Simulation summary

Ru₄IrCo (P3m1), -0.8% uniaxial strain along [11-20]
functional: PBEsol
a-axis lattice constant: 2.678 Å
unit-cell edge length c: 12.58 Å
mass density: 14.00 g/cm³
mean nearest-neighbour (NN) spacing: 2.576 Å
shortest Co nearest-neighbour distance: 2.521 Å
d_max from Co to its first coordination shell: 2.678 Å

Sc₄AgGa₂In (R-3m), at 16 GPa
functional: r²SCAN
a-axis lattice constant: 4.608 Å
unit-cell edge length c: 22.68 Å
mass density: 6.474 g/cm³
mean nearest-neighbour (NN) spacing: 2.778 Å
shortest Sc nearest-neighbour distance: 2.765 Å
d_max from Sc to its first coordination shell: 3.336 Å

IrCr2SbO8 (Cmmm), +1.5% uniaxial strain along [001]
functional: r²SCAN
remark: doubtful
a-axis lattice constant: 6.343 Å
b-axis lattice constant: 6.420 Å
unit-cell edge length c: 6.233 Å
mass density: 7.144 g/cm³
mean nearest-neighbour (NN) spacing: 1.954 Å
shortest Cr nearest-neighbour distance: 1.952 Å

Cd2Hg2STe3 (P3m1), -0.5% biaxial strain in the (0001) plane
functional: r²SCAN
a-axis lattice constant: 4.509 Å
unit-cell edge length c: 14.87 Å
mass density: 6.600 g/cm³
mean nearest-neighbour (NN) spacing: 2.727 Å
shortest Hg nearest-neighbour distance: 2.687 Å
d_max from Hg to its first coordination shell: 2.849 Å